Computed values

With ωB97X-D3(BJ), we obtain for the gas-phase insertion pathway from InCl3 + SiH2 to In(SiH2Cl)Cl2 a Hirshfeld charge of the indium atom in the product of 0.52 e and a Hirshfeld charge of the silicon atom in the product of 0.22 e.